r²SCAN predicts that a neutral Al vacancy (next to 8 Ag and 4 Al) in Ag2Al5 [I4/mmm] (35-atom cell, Ag-rich) (remark: doubtful) has a formation energy of 0.02 eV.